pristine (100) surface of TiN, reaction Ru(EtCp)(NC4H4) → Ru(EtCp)* + NC4H4* (Ru(EtCp)(NC4H4) = (ethylcyclopentadienyl)(pyrrolyl)ruthenium), 1.16 nm² cell / RPBE//r²SCAN+rVV10 (remark: not checked against measurements) / energy of the adsorbed products relative to the separated reactants, with surface annealing: -0.19 eV
bare W(110), reaction SiMe2(tBu)(NMe2) → C8H20NSi* + H* (by C-H scission; SiMe2(tBu)(NMe2) = (tert-butyl)(dimethylamino)dimethylsilane), 1.13 nm² cell / rev-vdW-DF2//r²SCAN+rVV10 (remark: not checked against measurements) / energy of the adsorbed products relative to the separated reactants, with surface annealing: -1.98 eV
amorphous HfO2 with 6.7 OH per 100 Å² of surface, reaction O-[C6H15Si]* + HfCl4 → O-HfCl3* + [C6H15Si]Cl at a full inhibitor layer of butyl(dimethylamino)dimethylsilane (bound by SiMe2(nBu)(NMe2) + H* → SiC6H15* + C2H7N; 2.5 per nm²), 1.19 nm² cell / ωB97M-V//r²SCAN+rVV10 (remark: not checked against measurements; one patch of a glass that a learned potential made) / apparent activation energy relative to the separated reactants: 1.28 eV / activation barrier from the adsorbed state: 1.84 eV / reaction energy to the adsorbed products, relative to the separated reactants: -0.52 eV / overall reaction energy, separated reactants to separated products: -0.15 eV
clean Ru(0001), reaction [C6H17N2Si]* + Ru(PhEt)(Et-chd) → [C6H17N2Si]Ru(PhEt)* + Et-chd (Ru(PhEt)(Et-chd) = (1-ethyl-1,4-cyclohexadiene)(ethylbenzene)ruthenium) at a full inhibitor layer of bis(dimethylamino)dimethylsilane (bound by SiMe2(NMe2)2 → SiC6H17N2* + ½ H2; 1.9 per nm²), 1.57 nm² cell, gas at 10 Pa / transition-state theory on r²SCAN+rVV10 (remark: not checked against measurements; the separated products may be too high; with estimated vibrations) / log10 of the attempt frequency for desorption of the volatile product in s⁻¹ at 250 °C: 17.5 / log10(k_des/s⁻¹) of the gaseous product at 250 °C: 9.1
clean Cu(110), reaction MoO2Cl2 → MoO2Cl* + Cl* at a full inhibitor layer of aniline (bound by aniline → C6H6N* + ½ H2; 3.7 per nm²), 1.08 nm² cell, gas at 10 Pa / transition-state theory on optB88-vdW//r²SCAN+rVV10 (remark: not checked against measurements; an inhibitor lifts off the surface, over an unknown barrier; from a constrained structure, not a true saddle; includes a rearrangement of the surface; the inhibitors move aside, over an unknown barrier; the top may be a constrained point on the way into the layer; with estimated vibrations) / log10 of the rate constant from the adsorbed state in s⁻¹ at 400 °C: -0.6
amorphous SiO2 with 4.1 OH per nm², reaction O-[C3H9Si]* + Cu(dmap)2 → O-Cu(dmap)* + [C3H9Si]dmap (Cu(dmap)2 = bis(1-dimethylamino-2-propoxo)copper) at a full inhibitor layer of (dimethylamino)trimethylsilane (bound by SiMe3(NMe2) + H* → SiC3H9* + C2H7N; 2.8 per nm²), less one molecule per cell,, 1.45 nm² cell / r²SCAN+rVV10 (remark: an unconfirmed saddle; one patch of a glass that a learned potential made; the slab has a lower form) / Bader charge on the reacting Si atom in the transition state: 3.01 e / Bader charge on the reacting Cu atom in the transition state: 1.12 e